Calculated properties

Within r2SCAN+SOC, holes in ThGeO4 (I41/a) is found to have a S (900 K, doping 1e+18 cm⁻³) of 877 μV K⁻¹, a S (900 K, doping 1e+19 cm⁻³) of 679 μV K⁻¹, a S (900 K, doping 1e+20 cm⁻³) of 481 μV K⁻¹ and a S (900 K, doping 1e+21 cm⁻³) of 283 μV K⁻¹.

P-type transport in Cu2 S4 Ti1 Zn1 (I-42m) was studied in r2SCAN+SOC (remark: The undoped crystal's own electrons and holes change the coefficient by 10 μV/K or more up to 10¹⁸ per cm³ at 600 K and up to 10¹⁹ at 900 K, and the second set's often at heavier doping and lower temperature too. Those values, of which some even have their sign reversed, hang on the gap, and on giving electrons and holes the same relaxation time. r2SCAN usually makes a gap too narrow. HSE06 gives these bands a gap of 1.64 eV), where its S (900 K, doping 1e+18 cm⁻³) equals -98 μV K⁻¹, its S (900 K, doping 1e+19 cm⁻³) equals 289 μV K⁻¹, its S (900 K, doping 1e+20 cm⁻³) equals 421 μV K⁻¹ and its S (900 K, doping 1e+21 cm⁻³) equals 231 μV K⁻¹.

Within HSE06+SOC, holes in La2Zn6Ge3 (P-62m) is found to have a S (900 K, doping 1e+18 cm⁻³) of -35 μV K⁻¹, a S (900 K, doping 1e+19 cm⁻³) of -34 μV K⁻¹, a S (900 K, doping 1e+20 cm⁻³) of -25 μV K⁻¹ and a S (900 K, doping 1e+21 cm⁻³) of 66 μV K⁻¹.

Conduction electrons in Ca1 O11 P2 Ta2 (C2/c) was studied in r2SCAN+SOC, where its S (900 K, doping 1e+18 cm⁻³) equals -771 μV K⁻¹, its S (900 K, doping 1e+19 cm⁻³) equals -573 μV K⁻¹, its S (900 K, doping 1e+20 cm⁻³) equals -375 μV K⁻¹ and its S (900 K, doping 1e+21 cm⁻³) equals -177 μV K⁻¹.

Within r2SCAN+SOC, p-type transport in Ag1 B1 Se2 (C2/c) is found to have a S (900 K, doping 1e+18 cm⁻³) of 671 μV K⁻¹, a S (900 K, doping 1e+19 cm⁻³) of 474 μV K⁻¹, a S (900 K, doping 1e+20 cm⁻³) of 279 μV K⁻¹ and a S (900 K, doping 1e+21 cm⁻³) of 100 μV K⁻¹.

Within r2SCAN+SOC, conduction electrons in B2 Ba1 O6 Zn2 (P2_12_12_1) is found to have a S (900 K, doping 1e+18 cm⁻³) of -543 μV K⁻¹, a S (900 K, doping 1e+19 cm⁻³) of -346 μV K⁻¹ and a S (900 K, doping 1e+20 cm⁻³) of -163 μV K⁻¹.

Within r2SCAN+SOC, conduction electrons in C2 Cs1 N5 (C2/c) (remark: The electrons are so heavy that they may hop rather than move in bands, which the calculation assumes) is found to have a S (900 K, doping 1e+18 cm⁻³) of -791 μV K⁻¹, a S (900 K, doping 1e+19 cm⁻³) of -593 μV K⁻¹, a S (900 K, doping 1e+20 cm⁻³) of -394 μV K⁻¹ and a S (900 K, doping 1e+21 cm⁻³) of -196 μV K⁻¹.

Electrons in Cd2OSe (I-42d) was studied in HSE06+SOC, where its S (900 K, doping 1e+18 cm⁻³) equals -350 μV K⁻¹, its S (900 K, doping 1e+19 cm⁻³) equals -180 μV K⁻¹ and its S (900 K, doping 1e+20 cm⁻³) equals -63 μV K⁻¹.

P-type transport in O4 Pb1 Zr1 (I4_1/a) was studied in r2SCAN+SOC, where its S (900 K, doping 1e+18 cm⁻³) equals 889 μV K⁻¹, its S (900 K, doping 1e+19 cm⁻³) equals 691 μV K⁻¹, its S (900 K, doping 1e+20 cm⁻³) equals 493 μV K⁻¹ and its S (900 K, doping 1e+21 cm⁻³) equals 302 μV K⁻¹.

Within HSE06+SOC, electrons in Cu2HgSiSeS3 (Cm) is found to have a S (900 K, doping 1e+18 cm⁻³) of -450 μV K⁻¹, a S (900 K, doping 1e+19 cm⁻³) of -260 μV K⁻¹ and a S (900 K, doping 1e+20 cm⁻³) of -129 μV K⁻¹.

Holes in AlVO4 (I-4) was studied in HSE06+SOC, where its S (900 K, doping 1e+18 cm⁻³) equals 859 μV K⁻¹, its S (900 K, doping 1e+19 cm⁻³) equals 660 μV K⁻¹, its S (900 K, doping 1e+20 cm⁻³) equals 462 μV K⁻¹ and its S (900 K, doping 1e+21 cm⁻³) equals 263 μV K⁻¹.

Conduction electrons in Au1 N2 Te1 (P-1) was studied in r2SCAN+SOC (remark: The undoped crystal's own electrons and holes change the coefficient by 10 μV/K or more up to 10¹⁸ per cm³ at 600 K and up to 10¹⁹ at 900 K, and the second set's often at heavier doping and lower temperature too. Those values hang on the gap, and on giving electrons and holes the same relaxation time. r2SCAN usually makes a gap too narrow. HSE06 gives these bands a gap of 1.13 eV), where its S (900 K, doping 1e+18 cm⁻³) equals -226 μV K⁻¹, its S (900 K, doping 1e+19 cm⁻³) equals -499 μV K⁻¹, its S (900 K, doping 1e+20 cm⁻³) equals -340 μV K⁻¹ and its S (900 K, doping 1e+21 cm⁻³) equals -144 μV K⁻¹.